Q: What does r2SCAN on r2SCAN+rVV10 geometries give for a surface Ta atom (bonded to 10 Ta, and to F of the adsorbate; level with the adsorbate-free surface's top heavy atom; one of 4 alike) beside reacted MoF6 (split into F4Mo (on Ta) and 2 × F (on Ta)) on bare Ta(110) (coverage 0.81 per nm²) (remark: other products may be lower)?
A: The Bader charge on Ta in the ground state is 0.14 e, the Bader charge of Ta with the core hole (hole charge included) is -0.54 e and the spread of the Ta 4f7/2 initial-state shifts across like atoms (highest minus lowest) is 0.18 eV.

Task: estimate the r2SCAN on r2SCAN+rVV10 geometries result for a Ta atom (bonded to 5 Cl, and to N of the surface) of intact adsorbed TaCl5 on Si(100)-(2×1) with every dimer capped by one NH2 and one H, the NH2 groups aligned on one side of the row (at a coverage of 0.85/nm²) (remark: less sure, as electrons probably drifted into a level that the hole pulls down).
Answer: Bader charge of Ta with the core hole (hole charge included) 2.18 e and extra electrons in the adsorbate's Bader volumes with the core hole relative to the ground state (overestimate of charge transfer) 0.62

Q: What does r2SCAN on r2SCAN+rVV10 geometries give for a surface Ta atom (bonded to H and 3 N; level with the adsorbate-free surface's top heavy atom; one of 3 alike) beside reacted iPrOH (split into C3H7O (on Ta) and H (on Ta)) on bare θ-TaN(0001), ending in Ta (at a coverage of 1.12/nm²) (remark: the surface is metastable, as it has a lower form; other products may be lower)?
A: The Bader charge on Ta in the ground state is 0.98 e and the Bader charge of Ta with the core hole (hole charge included) is 0.32 e.

Q: What does r2SCAN+rVV10 give for one Ta adatom on free-standing monolayer 1H-MoS2 with two S vacancies, one per face at the closest possible separation, under 2% biaxial tensile strain (at the site where it adsorbs)?
A: The Ta Bader charge is 0.86 e, the site-projected moment of Ta (Hirshfeld scheme) is 0.01 μB, the total magnetisation is 1 μB, the minimum Ta–Mo distance is 2.50 Å and the minimum Ta–S distance is 2.69 Å.